DFT results

the splitting of cyclo[CH(O)CH₂CH₂CHCHCH] into cyclohexa-1,3-diene and atomic oxygen on molybdenum (110) (all species adsorbed) (chd: 1,3-cyclohexadiene) was studied in RPBE//rev-vdW-DF2 (remark: not checked against measurements), where its reaction energy for separately adsorbed reactants and products equals -1.32 eV. Within RPBE//rev-vdW-DF2, the reaction C2H6* → C2H5* + H* on Ir(111) (remark: not checked against measurements) is found to have a reaction energy for separately adsorbed reactants and products of 0.15 eV. the reaction CH2CHCHCH2* → CH2CHCCH2* + H* on Ru(10-15) was studied in optB88-vdW//rev-vdW-DF2 (remark: not checked against measurements), where its reaction energy for separately adsorbed reactants and products equals 0.42 eV. the elementary step MoO₂Br₂(ads) + Si(ads) → MoO₂Br(ads) + SiBr(ads) on the Si-terminated (110) surface of Mo₃Si was studied in rev-vdW-DF2 (remark: this method puts whole depositions too far uphill), where its reaction energy for separately adsorbed reactants and products equals 0.32 eV.